First-principles data

At the DFT (PBEsol) level, ordered Sn0.1Si0.4Ge0.5 in I-4 (-1% uniaxial strain along [100]) shows an electron band mass of 0.26 m₀.
At the DFT (PBE) level, FeNiO2 in C2/m (+1% biaxial strain in the (100) plane) shows a distance from oxygen to the furthest atom in its first coordination sphere of 2.159 angstrom and a perpendicular strain ε⊥ along the (100) normal of -1.235 %.
At the optB88-vdW level, Ag3Sb in Pm-3m shows a C44 of 24.05 GPa.
According to DFT (PBE), ordered CdS0.25Se0.25Te0.5 in P3m1 (+1.5% biaxial strain in the (0001) plane, other dimensions held) has a total energy per atom referenced to zero strain of 3.600 meV per atom and a mean biaxial stress (tension positive) of 1.306 GPa.
According to PET-OMat-S (machine-learned potential), B1 germanium carbide (remark: doubtful: it includes the strain energy of another functional's geometry) has an enthalpy of formation of 1.21 eV atom⁻¹.
At the PET-OMat-S (machine-learned potential) level, ordered InP0.2Sb0.8 in R3m (remark: without LO-TO splitting) shows a highest phonon wavenumber at q = 0 (without LO–TO splitting) of 281 cm^-1.
According to DFT (PBEsol), a sheet of SnNb2S6 has an electronic density of states near the Fermi level (within about 0.2 eV) of 0.220 states/eV per atom.
According to MACE-MPA-0 (machine-learned potential), EuAu2Sn in Fm-3m (-2.4% biaxial strain in the (110) plane) has a total energy per atom referenced to zero strain of 7.307 meV per atom and a mean biaxial stress (tension positive) of -2.326 GPa.
At the LDA (VWN) level, Y6AuCd in Pm-3 (at 6 GPa) shows a calculated VBM–CBM gap of 0.00 eV.
According to DFT (PBEsol), ordered Si0.5Ge0.5 in R-3m has a C33 of 171.0 GPa and a C44 of 50.71 GPa.
According to DFT (PBEsol), ordered W0.5Mo0.5 in Imma (+2.4% uniaxial strain along [010], other dimensions held) has an electronic density of states near the Fermi level (within about 0.2 eV) of 0.545 states/eV per atom, a total energy per atom referenced to zero strain of 12.96 meV per atom and a tension-positive uniaxial stress of 11.00 GPa.
According to r2SCAN meta-GGA, Hf6CN3 in Pm (+0.75% biaxial strain in the (100) plane) has an a of 5.561 angstrom, a unit cell dimension b of 3.245 angstrom, a c-axis lattice parameter of 8.059 angstrom, a volumetric mass density of 13.21 g/cc, an average nearest-neighbor distance ⟨dNN⟩ of 2.265 angstrom and a minimum first-shell distance around Hf of 2.254 angstrom.
According to DFT-LDA, ordered GaTe0.25Se0.5S0.25 in R3m (-1.5% uniaxial strain along [11-20]) (remark: doubtful: the gap is so narrow that the bands may be crossed or inverted) has a calculated Eg (direct) of 0.100 eV.
At the HSE06@PBE level, a freestanding sheet of gallium telluride shows a calculated VBM–CBM gap of 2.12 eV.
At the MACE-MPA-0 (machine-learned potential) level, NiCu9 in P-6m2 (+1% uniaxial strain along [11-20]) shows a volume per atom of 11.9 Å³ per atom.
According to WC, platinum monogermanide in F-43m has an electronic density of states near the Fermi level (within about 0.2 eV) of 0.426 states/eV per atom and a mean Fermi velocity ⟨vF⟩ of 9.435 10⁵ m/s.
At the DFT (PBE) level, HfSnS4 in Cmmm shows a volumetric mass density of 5.035 g/cc, an average nearest-neighbor distance ⟨dNN⟩ of 2.523 angstrom, an a of 8.558 angstrom, a unit cell dimension b of 8.712 angstrom, a c-axis lattice parameter of 3.763 angstrom and a mean distance between the sulfur site and the 3 closest atoms of 2.561 angstrom.
According to DFT (PBEsol), zincblende gallium antimonide in F-43m (at 2 GPa) has a H − H(R-3m) of -214.0 meV per atom.
At the Stillinger-Weber (force field) level, Cd5Hg2SeTe6 in Imm2 (+1% biaxial strain in the (001) plane) shows a total energy per atom referenced to zero strain of 1.233 meV per atom and a mean biaxial stress (tension positive) of 0.598 GPa.
At the TPSS level, TaMo3C4 in Cmmm (on the lattice of TaNb3C4) shows an electronic density of states near the Fermi level (within about 0.2 eV) of 0.602 states/eV per atom.
According to HSE06 hybrid DFT, KCrP2S7 in C2 has a highest spin moment of any atom of 2.817 μB.
According to MACE-MPA-0 (machine-learned potential), ordered Ge0.5Si2.5N4 in Pm (+2.4% biaxial strain in the (010) plane, other dimensions held) has a total energy per atom referenced to zero strain of 20.41 meV per atom and a mean biaxial stress (tension positive) of 11.82 GPa.
According to rev-vdW-DF2, Nb4S6SeTe in P3m1 (remark: doubtful: it includes the strain energy of another functional's geometry) has an enthalpy of formation of -1.05 eV atom⁻¹.
According to SevenNet-l3i5+D3(BJ) (machine-learned potential), ZnSnO2 in P4mm has a minimum optical phonon frequency ω_min at the Γ point (imaginary modes negative) of 136.2 cm^-1.
According to DFT (PBE), ordered Mg0.5Hg1.5GeSe4 in C2 (-0.8% biaxial strain in the (001) plane) has a volume per atom of 27.6 Å³ per atom.
According to DFT-LDA, hexagonal InGaO3 (-3% biaxial strain in the (11-20) plane) has an electron band mass of 0.22 m₀.
In experiments on unstrained Mn2P (hexagonal, P-62m), the ordered moment is 1.68 μB (for Mn, 4.2 K, Mn II site). At the WC level, hexagonal dimanganese phosphide (on the lattice of Ru2P) shows an electronic density of states near the Fermi level (within about 0.2 eV) of 0.950 states/eV per atom, a spin polarisation near the Fermi level of -23.51 % and a highest spin moment of any atom of 2.902 μB.
At the DFT (PBE) level, GeSc2Se2Te2 in I-4m2 (+1.5% uniaxial strain along [100]) shows a volume per atom of 27.0 Å³ per atom.
According to r2SCAN meta-GGA, CdMnS2 in Cm has a highest spin moment of any atom of 4.250 μB.
According to r2SCAN meta-GGA, ordered VTa0.5Nb0.5O4 in C2/m (remark: doubtful: it includes the strain energy of another functional's geometry) has an enthalpy of formation of -2.78 eV atom⁻¹.
At the GFN1-xTB (tight binding) level, titanium dioxide(B) in C2/m (+0.75% uniaxial strain along [010]) shows a total energy per atom referenced to zero strain of 0.297 meV per atom and a tension-positive uniaxial stress of 1.230 GPa.
According to SevenNet-l3i5 (machine-learned potential), WNiAl3 in I4mm (at 7.5 GPa) has a volume per atom of 13.3 Å³ per atom.